| formula | symmetry | method | result |
|---|---|---|---|
| Na2MoO2F4·H2O | P212121 | r2SCAN+rVV10 shifted to the HSE06 gap | index of refraction for a-polarized light (589 nm) 1.70; refractive index at 589 nm for light polarized along b 1.58; refractive index at 589 nm for light polarized along c 1.66 |
| Ba$_2$MnN$_3$ | Cmce | r2SCAN shifted to the HSE06 gap | index of refraction for a-polarized light (589 nm) 3.02; refractive index at 589 nm for light polarized along b 2.94; refractive index at 589 nm for light polarized along c 3.23 |
| Cd$_2$Hg$_2$MgTe$_5$ | I-4m2 | r2SCAN+rVV10 shifted to the HSE06 gap | refractive index at 589 nm (E ⊥ c) 3.15; refractive index at 589 nm for light polarized along c 3.11 |
| As$_3$PrZn$_3$ | P6$_3$/mmc | r2SCAN shifted to the HSE06 gap | refractive index at 589 nm (E ⊥ c) 4.58; refractive index at 589 nm for light polarized along c 5.00 |
| HgP$_2$ | P4$_3$2$_1$2 | r2SCAN shifted to the HSE06 gap | refractive index at 589 nm (E ⊥ c) 4.22; refractive index at 589 nm for light polarized along c 4.30 |
| Ag$_2$Rb$_2$SnTe$_4$ | Fmm2 | r2SCAN+rVV10 shifted to the HSE06 gap | index of refraction for a-polarized light (589 nm) 3.87; refractive index at 589 nm for light polarized along b 2.91; refractive index at 589 nm for light polarized along c 4.36 |
| FrNa2Bi | Pmmn | r2SCAN+rVV10 shifted to the HSE06 gap | index of refraction for a-polarized light (589 nm) 4.03; refractive index at 589 nm for light polarized along b 3.60; refractive index at 589 nm for light polarized along c 3.44 |
| CaB2O(OH)6·2H2O | P-1 | r2SCAN+rVV10 shifted to the HSE06 gap | refractive index (589 nm, 40° from c) 1.54; refractive index at 589 nm in a direction 13° from the b axis 1.55; refractive index at 589 nm in a direction 16° from the a axis 1.56 |